DFT results

When BaLaAu2As2 in P-3m1 is calculated with SCAN, the density of electronic states g(E) within roughly 0.2 eV on either side of the Fermi level is 0.423 states/eV per atom.
When BeHgZn2Te4 in I-4 is calculated with HSE06 hybrid DFT, the volume is 28.5 Å³/atom.